Computed values

Calculations on perovskite-type CaTiO3 in which barium replaces 1 of the calcium atoms and zirconium replaces 1 of the titanium atoms in 8 formula units (single SQS, relaxed to zero stress) with PBEsol (remark: not checked against measurements; the perovskite cell's tilts and polarity may come from its cation order) yield an energy with respect to 0.875 CaTiO3 + 0.125 BaZrO3 in their perovskite phases of 123.3 meV per formula unit.